hexagonal lanthanum manganese aluminum sulfide (La3MnAlS7) in P63 by r²SCAN and HSE06 -> strongest infrared line 137 cm-1, strongest infrared line's intensity 944 km/mol, total infrared intensity 6371 km/mol, highest polar longitudinal frequency 495 cm-1
monoclinic strontium gallium iridium oxide (SrGaIrO5) in C2/c by r²SCAN and PBEsol+U -> strongest infrared line 583 cm-1, strongest infrared line's intensity 1661 km/mol, total infrared intensity 9736 km/mol, highest polar longitudinal frequency 741 cm-1
rhombohedral Sr6CaZrB6O18 in R-3 by r2SCAN -> strongest infrared line 1158 cm-1, strongest infrared line's intensity 7068 km/mol, total infrared intensity 25673 km/mol, highest polar longitudinal frequency 1380 cm-1
orthorhombic Cd4Te3S in Pmm2 by r²SCAN+rVV10 and r²SCAN -> strongest infrared line 259 cm-1, strongest infrared line's intensity 249 km/mol, total infrared intensity 1480 km/mol, highest polar longitudinal frequency 274 cm-1
orthorhombic SnSr2SeS3 in Ama2 by r²SCAN+rVV10 and r²SCAN -> strongest infrared line 191 cm-1, strongest infrared line's intensity 389 km/mol, total infrared intensity 1946 km/mol, highest polar longitudinal frequency 373 cm-1
orthorhombic calcium yttrium fluoride (CaY2F8) in Fmm2 by r2SCAN -> strongest infrared line 378 cm-1, strongest infrared line's intensity 708 km/mol, total infrared intensity 3357 km/mol, highest polar longitudinal frequency 540 cm-1
double perovskite barium magnesium tungstate by r2SCAN -> strongest infrared line 285 cm-1, strongest infrared line's intensity 5860 km/mol, total infrared intensity 9616 km/mol, highest polar longitudinal frequency 702 cm-1
monoclinic Nd(OH)2Cl (neodymium hydroxychloride) in P21/m by r2SCAN -> strongest infrared line 533 cm-1, strongest infrared line's intensity 548 km/mol, total infrared intensity 2568 km/mol, highest polar longitudinal frequency 3770 cm-1
triclinic Ba3P2Se4O4 in P-1 by r2SCAN -> strongest infrared line 1061 cm-1, strongest infrared line's intensity 1219 km/mol, total infrared intensity 5843 km/mol, highest polar longitudinal frequency 1083 cm-1
monoclinic WO8P2 in C2/m by r²SCAN+rVV10 and r²SCAN -> strongest infrared line 948 cm-1, strongest infrared line's intensity 3190 km/mol, total infrared intensity 13833 km/mol, highest polar longitudinal frequency 1373 cm-1
Cs2GeSe4 in C2/m by r²SCAN+rVV10 and r²SCAN -> strongest infrared line 330 cm-1, strongest infrared line's intensity 177 km/mol, total infrared intensity 555 km/mol, highest polar longitudinal frequency 343 cm-1
Sr(OH)2 in Pnma by r2SCAN -> strongest infrared line 3585 cm-1, strongest infrared line's intensity 560 km/mol, total infrared intensity 2125 km/mol, highest polar longitudinal frequency 3784 cm-1